First-principles data

With ωB97M-V/SMD//B3LYP-D4, we obtain for the first transition state in the aqueous cleavage of the Zr-O bond of Zr(OSiH3)2(OH)-OSiH3 (a cluster model of a silicate of Zr) by F⁻ (3 further explicit waters, etchant at 1 mol/L, a path on which the metal first binds the new group; at this point: Zr-F forms) a WBI(Zr–O_leaving) of 0.78, a central Zr atomic charge (IAO) of 1.68 e, an IAO charge q(O) of the leaving atom of -0.94 e and a Wiberg bond index of the forming Zr–F bond of 0.18.
With ωB97M-V/SMD//B3LYP-D4, we obtain for TS2 for Zr–O cleavage in Zr(OH)F2-OZr(OH)3 (ZrO2 cluster model) by F⁻ in water (3 further explicit waters, etchant at 1 mol/L, a path on which the metal first binds the new group; at this point: H transfer) a WBI(Zr–O_leaving) of 0.69, a central Zr atomic charge (IAO) of 1.81 e and an IAO charge q(O) of the leaving atom of -0.88 e.
With ωB97M-V/SMD//B3LYP-D4, we obtain for the third saddle point along the reaction path for Zr–O bond rupture by HF in water-solvated Zr(OH)F2-OZr(OH)3 (cluster model for ZrO2) (3 further explicit waters, etchant at 1 mol/L, a path on which the metal first binds the new group; at this point: Zr-O breaks) a WBI(Zr–O_leaving) of 0.05, a central Zr atomic charge (IAO) of 1.88 e and an IAO charge q(O) of the leaving atom of -0.83 e.
Calculations on TS3 (aq.) for breaking the Zr-O bond of cluster ZrF3-OZr(OH)3 (modelling ZrO2) with H2O2, its O-O bond intact (3 further explicit waters, etchant at 1 mol/L, a path on which the metal first binds the new group; at this point: H transfer) with ωB97M-V/SMD//B3LYP-D4 yield a WBI(Zr–O_leaving) of 0.39, a central Zr atomic charge (IAO) of 1.81 e and an IAO charge q(O) of the leaving atom of -0.82 e.